DFT results

Q: What does HSE give for a (001)-oriented α-cristobalite BeF2 surface (t_film = 9.9 Å)?
A: The surface energy σ is 0.72 J m-2.